Simulation summary

tetragonal AgAu2Na5 in P-4m2 was studied in DFT-r2SCAN (remark: doubtful: the cell and its end members may not have kept one structure), where its energy of mixing ΔE_mix (reference states: AuAg3 and AuNa3, both in space group I4/mmm) equals -14.58 meV/atom.